{"formula": "hydroxylated monoclinic HfO2(001), with 7.6 bridging OH per nm², after adding 7.6 HF per nm²", "case": "one impact of a neutral 25 eV Ar atom, incident along the normal, aimed at a point 0.1 Å from the highest Hf atom, on a line that passes 0.70 Å from F at the top and 1.99 Å from H at the top, slab at 0 K, depths below the host's highest atom, negative above it", "xc": "r2SCAN molecular dynamics", "remark": "the total energy wasn't well conserved; one trajectory, not a mean", "instantaneous projectile kinetic energy (t = 78.7 fs) [eV]": 1.90, "instantaneous projectile kinetic energy (t = 96.8 fs) [eV]": 2.54, "instantaneous projectile kinetic energy (t = 113.6 fs) [eV]": 2.85, "instantaneous projectile kinetic energy (t = 145.9 fs) [eV]": 3.07, "instantaneous projectile kinetic energy (t = 162.1 fs) [eV]": 3.07}
{"formula": "β-phase Si₃N₄(0001), clean and reconstructed", "case": "one impact of a neutral 50 eV Ar atom, incident at 75° from the normal, on a line that passes 0.98 Å from N at the top and 1.38 Å from Si 0.6 Å below the top, slab at 0 K, depths below the host's highest atom, negative above it", "xc": "r2SCAN molecular dynamics", "remark": "one trajectory, not a mean", "instantaneous projectile kinetic energy (t = 0.8 fs) [eV]": 50.00, "instantaneous projectile kinetic energy (t = 5 fs) [eV]": 49.99, "instantaneous projectile kinetic energy (t = 9.2 fs) [eV]": 49.97, "instantaneous projectile kinetic energy (t = 13.4 fs) [eV]": 49.97, "instantaneous projectile kinetic energy (t = 17.6 fs) [eV]": 49.97, "instantaneous projectile kinetic energy (t = 21.8 fs) [eV]": 49.90}
{"formula": "α-cristobalite SiO₂(101) bearing 4.9 single silanols per nm² plus 2.5 added HCl per nm²", "case": "one impact of a neutral 25 eV Ar atom, incident along the normal, aimed at a point 0.1 Å from the highest Si atom, on a line that passes 1.16 Å from H 0.5 Å above the top and 0.81 Å from O 0.1 Å below the top, slab at 0 K, depths below the host's highest atom, negative above it", "xc": "r2SCAN molecular dynamics", "remark": "the total energy wasn't well conserved; one trajectory, not a mean", "instantaneous projectile kinetic energy (t = 34.6 fs) [eV]": 9.85, "instantaneous projectile kinetic energy (t = 44.6 fs) [eV]": 6.20, "instantaneous projectile kinetic energy (t = 97.8 fs) [eV]": 2.65, "instantaneous projectile kinetic energy (t = 158 fs) [eV]": 1.84, "instantaneous projectile kinetic energy (t = 242.2 fs) [eV]": 1.77, "instantaneous projectile kinetic energy (t = 305.1 fs) [eV]": 1.81}